First-principles data

Compound  Space group  System  Theory  Result
HZO  P4̄m2  silicon interstitial (Siᵢ)  the study of a defect (r2SCAN, against HSE06's band edges, with one trapped carrier's self-interaction removed)  defect's formation energy in mid-gap, under the growth that favours it -0.23 eV; interstitial's formation energy in mid-gap, from its element -0.25 eV
AgMg2GaTe4  I-42m  interstitial Na  the study of a defect (r2SCAN+rVV10, against HSE06's band edges, with one trapped carrier's self-interaction removed)  defect's formation energy in mid-gap, under the growth that favours it 1.08 eV; interstitial's formation energy in mid-gap, from its element -0.60 eV
molybdenum dinitride  P6̄m2  fluorine on the nitrogen site (FN)  the study of a defect (r2SCAN, against HSE06's band edges)  defect's formation energy in mid-gap, under the growth that favours it 3.88 eV
silver thiophosphate  Pmn2₁  gold on the silver site (AuAg)  the study of a defect (r2SCAN, against HSE06's band edges)  defect's formation energy in mid-gap, under the growth that favours it 0.13 eV
BaTeS₃  Pnma  aluminum on the tellurium site (AlTe)  the study of a defect (r2SCAN+rVV10, against HSE06's band edges)  defect's formation energy in mid-gap, under the growth that favours it 1.09 eV; defect's formation energy in mid-gap on its cheapest site, under the growth that favours it 1.09 eV
alpha-strontium germanate  -  copper interstitial (Cuᵢ)  the study of a defect (r2SCAN, against HSE06's band edges)  defect's formation energy in mid-gap, under the growth that favours it 0.94 eV; mid-gap cost of interstitial Cu from its element 0.94 eV
Mg4CdTe5  P3m1  Na on Cd's site  the study of a defect (r2SCAN+rVV10, against HSE06's band edges, with one trapped carrier's self-interaction removed)  defect's formation energy in mid-gap, under the growth that favours it 0.36 eV
marcasite iron ditelluride  Pnnm  nickel on the iron site (NiFe)  the study of a defect (r2SCAN, against HSE06's band edges)  defect's formation energy in mid-gap, under the growth that favours it 0.38 eV
ZnHfN₂  P3m1  phosphorus interstitial (Pᵢ)  the study of a defect (r2SCAN, against HSE06's band edges)  defect's formation energy in mid-gap, under the growth that favours it 5.12 eV; interstitial's formation energy in mid-gap, from its element 3.31 eV
Cu₂HgIn₂S₅  Cm  germanium on the copper site (GeCu)  the study of a defect (r2SCAN, against HSE06's band edges)  defect's formation energy in mid-gap, under the growth that favours it 1.61 eV
BeCdGe₂As₄  I4̄  chlorine interstitial (Clᵢ)  the study of a defect (r2SCAN, against HSE06's band edges)  defect's formation energy in mid-gap, under the growth that favours it 3.20 eV; interstitial's formation energy in mid-gap, from its element 1.12 eV
Mg₄Se₃S  R3m  nitrogen interstitial (Nᵢ)  the study of a defect (r2SCAN+rVV10, against HSE06's band edges)  defect's formation energy in mid-gap, under the growth that favours it 3.91 eV; interstitial's formation energy in mid-gap, from its element 2.88 eV
La₃BiO₆  R3̄  oxygen self-interstitial (Oᵢ)  the study of a defect (r2SCAN, against HSE06's band edges, with one trapped carrier's self-interaction removed)  defect's formation energy in mid-gap, under the growth that favours it -1.90 eV; interstitial's formation energy in mid-gap, from its element -3.01 eV
beta-cadmium diphosphide  -  sodium on the cadmium site (NaCd)  the study of a defect (r2SCAN, against HSE06's band edges)  defect's formation energy in mid-gap, under the growth that favours it 0.85 eV
Bi₂Mg₄O₉  P3̄c1  silver on the magnesium site (AgMg)  the study of a defect (r2SCAN, against HSE06's band edges)  defect's formation energy in mid-gap, under the growth that favours it 0.51 eV
thoreaulite (SnTa₂O₆)  -  zinc interstitial (Znᵢ)  the study of a defect (r2SCAN, against HSE06's band edges, with one trapped carrier's self-interaction removed)  defect's formation energy in mid-gap, under the growth that favours it 1.39 eV; interstitial's formation energy in mid-gap, from its element 0.93 eV
Ag₂CdSnTe₃S  Cm  hydrogen interstitial (Hᵢ)  the study of a defect (r2SCAN+rVV10, against HSE06's band edges)  defect's formation energy in mid-gap, under the growth that favours it 1.30 eV
chalcopyrite magnesium germanium phosphide  -  thallium on the magnesium site (TlMg)  the study of a defect (r2SCAN, against HSE06's band edges, with one trapped carrier's self-interaction removed)  defect's formation energy in mid-gap, under the growth that favours it 0.65 eV
Bi4SiSe7  P-3m1  interstitial Zn  the study of a defect (r2SCAN+rVV10, against HSE06's band edges)  defect's formation energy in mid-gap, under the growth that favours it -0.15 eV; interstitial's formation energy in mid-gap, from its element -1.08 eV
Mg₃ZnTe₄  P4̄3m  silver on the zinc site (AgZn)  the study of a defect (r2SCAN+rVV10, against HSE06's band edges, with one trapped carrier's self-interaction removed)  defect's formation energy in mid-gap, under the growth that favours it 0.17 eV
ilmenite-type MgSnO3  R-3  Rh on Sn's site  the study of a defect (r2SCAN, against HSE06's band edges)  defect's formation energy in mid-gap, under the growth that favours it 0.68 eV
stannite-type Cu₂HgSnTe₄  -  hydrogen interstitial (Hᵢ)  the study of a defect (r2SCAN, against HSE06's band edges)  defect's formation energy in mid-gap, under the growth that favours it 1.50 eV
scandium oxide  R3̄c  magnesium interstitial (Mgᵢ)  the study of a defect (r2SCAN, against HSE06's band edges, with one trapped carrier's self-interaction removed)  defect's formation energy in mid-gap, under the growth that favours it -1.07 eV; interstitial's formation energy in mid-gap, from its element -1.07 eV
GaAl₄Sb₅  Imm2  zinc on the gallium site (ZnGa)  the study of a defect (r2SCAN, against HSE06's band edges)  defect's formation energy in mid-gap, under the growth that favours it -0.20 eV
dolomite-type SrSn(BO₃)₂  R3̄  aluminum interstitial (Alᵢ)  the study of a defect (r2SCAN, against HSE06's band edges)  defect's formation energy in mid-gap, under the growth that favours it 3.53 eV; interstitial's formation energy in mid-gap, from its element -0.43 eV
alpha-bismuth niobate  -  aluminum interstitial (Alᵢ)  the study of a defect (r2SCAN, against HSE06's band edges, with one trapped carrier's self-interaction removed)  defect's formation energy in mid-gap, under the growth that favours it -0.18 eV; interstitial's formation energy in mid-gap, from its element -4.90 eV
stannite Cu₂ZnSiTe₄  I4̄2m  hydrogen interstitial (Hᵢ)  the study of a defect (r2SCAN+rVV10, against HSE06's band edges)  defect's formation energy in mid-gap, under the growth that favours it 1.58 eV
In2Te5(I)  Cc  interstitial Ga  the study of a defect (r2SCAN+rVV10, against HSE06's band edges)  defect's formation energy in mid-gap, under the growth that favours it 1.72 eV; interstitial's formation energy in mid-gap, from its element 0.76 eV
RbGaO2  Pbca  Zn on Ga's site  the study of a defect (r2SCAN, against HSE06's band edges, with one trapped carrier's self-interaction removed)  defect's formation energy in mid-gap, under the growth that favours it 0.44 eV
Al2SnO5  Cmcm  Cr on Al's site  the study of a defect (r2SCAN, against HSE06's band edges)  defect's formation energy in mid-gap, under the growth that favours it 0.19 eV
Sb16Se21S3  P-1  interstitial Ni  the study of a defect (r2SCAN+rVV10, against HSE06's band edges)  defect's formation energy in mid-gap, under the growth that favours it 1.01 eV; interstitial's formation energy in mid-gap, from its element 0.43 eV
Ba₂Cu₂S₃  C2/m  carbon interstitial (Cᵢ)  the study of a defect (r2SCAN+rVV10, against HSE06's band edges)  defect's formation energy in mid-gap, under the growth that favours it 3.97 eV; interstitial's formation energy in mid-gap, from its element 3.97 eV